compound & symmetry & case & functional & remark & result \\
\hline
W$_2$C$_3$ & P6$_3$/mmc & constrained to the W$_2$N$_3$ lattice & r2SCAN+D3(BJ) & without LO-TO splitting & top optical phonon 740 cm-1 \\
Ba2CaRuO6 & I4/m & - & DFT-r2SCAN & not the ground state; doubtful & energy of formation -2.4 eV/atom \\